DFT results

compound, symmetry, system, theory, remark, result, measured
rhombohedral CSi₃, "R3m, rhombohedral", -, vdW-DF2, -, computed band gap 0.00 eV, -
tetragonal Ag₂Se₄W, "I4̄2m, tetragonal", -, HSE06, doubtful: it includes the strain energy of another functional's geometry, energy of formation -0.26 eV/atom, -
Ag4Zn2InGa, Cmmm, -0.75% uniaxial strain along [001], PBEsol, without LO-TO splitting, top optical phonon 178 cm-1, -
rhombohedral ordered AgIn₀.₅Ga₀.₅O₂, "R3̄m, rhombohedral", 1 + 1 superlattice, PET-OMAD-S+D3(BJ) (machine-learned potential), -, bulk modulus 138 GPa, -
monoclinic ordered Cd₀.₂₅Hg₀.₂₅Zn₀.₅Se, "Cm, monoclinic", -, HSE06, -, computed band gap 1.29 eV, -
tetragonal AgCoV₄, "P4/mmm, tetragonal", -, PBEsol+DMFT, -, largest lasting moment of a d shell in the paramagnet 0.353 μB; largest instantaneous moment of a d shell 1.990 μB; mass enhancement of the quasiparticles 1.403, -
orthorhombic La₄O₄STe, "Cmmm, orthorhombic", -, PBEsol, -, lowest optical phonon at the zone centre (negative if imaginary) 48.10 cm⁻¹; mean electronic relative permittivity 6.400; long-wavelength refractive index (mean over directions) 2.530, -
tetragonal In₃Pd₂Rh, "P4/mmm, tetragonal", -, SG4, -, energy of formation -0.50 eV/atom, -
monoclinic Au₂CuFrSe₂, "C2/m, monoclinic", +1% uniaxial strain along [010], r2SCAN, -, longest distance from Fr to its first shell of neighbours 4.627 Å, -
rhombohedral EuHO, "R3̄m, rhombohedral", -4.5% biaxial strain in the (0001) plane, PET-OMat-S (machine-learned potential), without LO-TO splitting, top optical phonon 896 cm-1, -
trigonal GaMg₆Pd₂, "P3̄m1, trigonal", -, PET-MAD-S 1.6 (machine-learned potential), -, shear modulus (Hill average) 20.75 GPa; Young's modulus (Hill average) 55.68 GPa; elastic constant C11 110.4 GPa; elastic constant C12 53.65 GPa; elastic constant C13 24.71 GPa; elastic constant C33 105.3 GPa, -
rutile tin dioxide, "P4₂/mnm, tetragonal", +1% biaxial strain in the (100) plane, HSE06, -, computed band gap 2.68 eV, SnO2 (P42/mnm): band gap = 3.6 eV (n-type)
4H-silver, "P6₃/mmc, hexagonal", -2% biaxial strain in the (0001) plane, r2SCAN-L, doubtful, energy relative to the unstrained cell 7.878 meV/atom, -
orthorhombic FeNbTa, "Imma, orthorhombic", -, r2SCAN, -, lattice constant a 5.223 Å; lattice constant b 5.341 Å; lattice constant c 6.681 Å; density 11.75 g/cm³; mean distance to the nearest neighbour 2.588 Å, -
rhombohedral BiF₆KRb₂, "R3, rhombohedral", -, SevenNet-l3i5 (machine-learned potential), doubtful: the cell and its end members may not have kept one structure, energy of mixing from Rb3BiF6 and K3BiF6 in the R3 structure 0.934 meV/atom, -
orthorhombic ordered CoGa₀.₂₅Al₀.₇₅, "Pmmm, orthorhombic", -, LDA, -, computed band gap 0.00 eV, -